Computed values

Within MACE-MPA-0 (machine-learned potential), SnPb4SeTe4 (C2/m) (+2% uniaxial strain along [001]) is found to have an E_strained − E_unstrained of 1.481 meV atom⁻¹ and a σ (uniaxial, tension positive) of 0.720 GPa.

rhombohedral S2Se4Zr3 (R3, No. 146) (under uniaxial strain of -1% in the [0001] direction) was studied in PET-OMat-S+D3(BJ) (machine-learned potential), where its E_strained − E_unstrained equals 0.433 meV atom⁻¹ and its σ (uniaxial, tension positive) equals -0.578 GPa.

cubic Li3Sb ([110], [001] shear strain component = +2.4%) was studied in AM05, where its E_strained − E_unstrained equals 1.533 meV atom⁻¹ and its shear component of the stress tensor equals 1.201 GPa.

Within PET-OMat-S (machine-learned potential), orthorhombic Ag2PdPt5 (Immm, No. 71) (under uniaxial strain of -0.8% in the [001] direction) is found to have an E_strained − E_unstrained of 0.321 meV atom⁻¹ and a σ (uniaxial, tension positive) of -0.802 GPa.

tetragonal LiS2Y (I4_1/amd, No. 141) (+0.8% biaxial strain parallel to (001)) was studied in mBEEF, where its E_strained − E_unstrained equals 1.150 meV atom⁻¹ and its mean in-plane stress σ∥ (positive = tensile) equals 1.183 GPa.

trigonal CsIO6Ti (P312, No. 149) (-3% biaxial strain parallel to (0001)) was studied in DFT (r2SCAN), where its E_strained − E_unstrained equals 21.77 meV atom⁻¹ and its mean in-plane stress σ∥ (positive = tensile) equals -6.816 GPa.

K2NiF4-type Ca2O4Si ([001], [100] shear strain component = +3%) was studied in MACE-MPA-0 (machine-learned potential), where its E_strained − E_unstrained equals 3.462 meV atom⁻¹ and its shear component of the stress tensor equals 3.362 GPa.

Within DFT (r2SCAN), orthorhombic ordered Cd0.5Zn0.5Se0.5Te0.5 (Pmm2, No. 25) (+3% biaxial strain parallel to (001)) is found to have an E_strained − E_unstrained of 7.897 meV atom⁻¹ and a mean in-plane stress σ∥ (positive = tensile) of 1.523 GPa.

tetragonal CSi (P4_2/mnm, No. 136) (-0.8% biaxial strain parallel to (001)) was studied in DFT-PBEsol, where its E_strained − E_unstrained equals 2.142 meV atom⁻¹ and its mean in-plane stress σ∥ (positive = tensile) equals -3.741 GPa.

eta-AuSn4 (Ccce) (+3% uniaxial strain along [100]) was studied in hybrid DFT (HSE06) (remark: doubtful), where its E_strained − E_unstrained equals 4.629 meV atom⁻¹.

trigonal ordered ZnS0.5Te0.5 (P3m1, No. 156) (+2.4% biaxial strain parallel to (11-20)) was studied in DFT (r2SCAN), where its E_strained − E_unstrained equals 9.673 meV atom⁻¹ and its mean in-plane stress σ∥ (positive = tensile) equals 2.650 GPa.

CdO (Fm-3m) (+1.6% biaxial strain in the (001) plane, other dimensions held) was studied in LAK, where its E_strained − E_unstrained equals 5.670 meV atom⁻¹ and its mean in-plane stress σ∥ (positive = tensile) equals 4.375 GPa.